NbMoS4 (Pm) was studied in r2SCAN+rVV10, where its shortest Mo–S distance equals 2.41 Å and its shortest Nb–S distance equals 2.45 Å.
Within r²SCAN, HfTi5Zn4 (P4/mmm, tetragonal) is found to have a 400–700 nm absorption cross section per volume of a sphere in water in the small-particle limit of 17 μm²/μm³ and a 700–1350 nm absorption cross section per volume of a sphere in water in the small-particle limit of 4.6 μm²/μm³.
Within r²SCAN, Sc4SiAsTe2 (P2/m, monoclinic) is found to have a plasma frequency of 3.25 eV, an rms band velocity at the Fermi level of 5.26 ×10⁵ m/s, a product of electrical resistivity ρ and carrier mean free path λ of 25.4 ×10⁻¹⁶ Ω m², a smallest intraband plasma frequency of 2.65 eV, an ωp,max of 3.54 eV and a ρλ along the most favorable axis of 22.2 ×10⁻¹⁶ Ω m².
Within HSE, HoYAc2O6 (P21/c, monoclinic) (remark: 4f levels left out) is found to have a computed band gap of 5.83 eV.
Mn3Sc3Se8 (R-3m, rhombohedral) was studied in r²SCAN, where its Bader partial charge averaged over Mn sites equals 1.19 e, its Bader partial charge averaged over Sc sites equals 1.82 e and its Bader partial charge averaged over Se sites equals -1.13 e.
SrICl (P21/m, monoclinic) was studied in r2SCAN+rVV10, where its formation enthalpy equals -2.41 eV per atom.
Na2ScNpS4 (P2/m, monoclinic) was studied in r²SCAN, where its magnetization M equals 0.50 μB per atom.
TiNb2Ge2 (P4/mbm, tetragonal) was studied in r²SCAN, where its bandwidth of hyperbolic dispersion equals 0.00 eV and its absorptive part ε2 of the interband dielectric function averaged from 800 to 2500 nm equals 44.
HfFe4Au (F-43m, cubic) was studied in r²SCAN, where its plasma frequency equals 3.36 eV, its rms band velocity at the Fermi level equals 3.98 ×10⁵ m/s, its product of electrical resistivity ρ and carrier mean free path λ equals 20.7 ×10⁻¹⁶ Ω m² and its current spin polarization equals 72 %.
Mn3Ni4Sn (R-3m) was studied in r²SCAN, where its compression modulus equals 150 GPa.
YMg3Ru (P21/m, monoclinic) was studied in r²SCAN (remark: elastically unstable), where its C11 equals 107 GPa, its C12 equals 29.7 GPa, its C13 equals 31.4 GPa, its C22 equals 98.3 GPa, its C23 equals 22.8 GPa and its C33 equals 103 GPa.
HfNF (Pmmn, orthorhombic) was studied in r2SCAN + spin-orbit coupling, where its valence-band spin splitting equals 0.00 meV, its k-linear spin-splitting coefficient of the valence band equals 0.00 eV Å, its CB spin splitting equals 0.00 meV and its conduction-band spin-splitting coefficient α equals 0.00 eV Å.
LuCoO2 (R-3m, rhombohedral) was studied in r2SCAN+U, where its per-atom electron population of the occupied Lu(5d) states equals 1.3, its centroid of the occupied Lu 5d PDOS (E_VBM = 0) equals -5.22 eV, its per-atom electron population of the occupied Lu(4f) states equals 14, its centroid of the occupied Lu 4f PDOS (E_VBM = 0) equals -4.24 eV, its per-atom electron population of the occupied Co(3d) states equals 7.5 and its centroid of the occupied Co 3d PDOS (E_VBM = 0) equals -2.71 eV.
C11H13NO (P21) was studied in HSE, where its computed band gap equals 4.70 eV.
Within r2SCAN+rVV10, Sn4Bi2Sb (R-3m, rhombohedral) is found to have a C11 of 84.4 GPa, a C12 of 24.9 GPa, a C13 of 34.7 GPa, a C33 of 67.0 GPa, a C44 of 37.4 GPa and a C14 of 15.8 GPa.
Ta2Co5ZnB2 (P4/mbm) was studied in r²SCAN, where its modulus of rigidity (G) equals 112 GPa, its elastic modulus (E) equals 289 GPa, its Poisson's ratio equals 0.29, its density equals 11.4 g/cm³, its B equals 230 GPa and its A^U equals 1.3.
Zr9Zn4O3 (P63/mmc) was studied in r²SCAN, where its magnetisation μ0M equals 0.070 T and its P(EF) equals -15 %.
LaBi5O9 (Cm, monoclinic) was studied in HSE, where its computed band gap equals 2.14 eV.
Sc3Rh2Zn (P4/mmm, tetragonal) was studied in r²SCAN, where its imaginary part of the dielectric constant due to interband transitions at 3 eV equals 8.4 and its imaginary part of the dielectric constant due to interband transitions at 5 eV equals 12.
Within r²SCAN, Ti2PdIn (P21/m) is found to have a Vzz(Pd) of -2.89 ×10²¹ V/m², an EFG asymmetry (Pd) of 0.88, a size of the Pd NMR quadrupolar coupling CQ of 46.2 MHz, a maximum palladium nuclear quadrupole resonance (NQR) frequency of 12.5 MHz, a Vzz(In) of 8.38 ×10²¹ V/m² and an EFG asymmetry (In) of 0.47.
Within r2SCAN+U, MoP2O7 (P21/c, monoclinic) is found to have a DOS effective mass md* of the conduction band of 16 mₑ, an electron effective density of states (Nc) at 300 K of 1.5e+21 cm^-3, an energy difference from the first conduction band to the next with the same spin of 0.00 eV, a m*_DOS,h of 16 mₑ, a Nv at 300 K of 1.5e+21 cm^-3 and an energy separation to the next valence band of the same spin of 0.00 eV.
Within r²SCAN, ScMg2Rh (Cmcm) is found to have a per-atom electron population of the occupied Sc(3d) states of 1.9, a barycentre of the filled part of the Sc 3d band referenced to the Fermi energy of -1.81 eV, a per-atom electron population of the occupied Rh(4d) states of 8.8 and a barycentre of the filled part of the Rh 4d band referenced to the Fermi energy of -2.48 eV.
Within r²SCAN, Sc3Zn2In3 (P-62m, hexagonal) is found to have a Re(ε) at 633 nm of -1.3 and an imaginary part of the dielectric constant at a wavelength of 633 nm of 20.
Within r²SCAN, Zr4CoAu (P4/mmm) is found to have a N(EF) with SOC of 0.51 per eV per atom.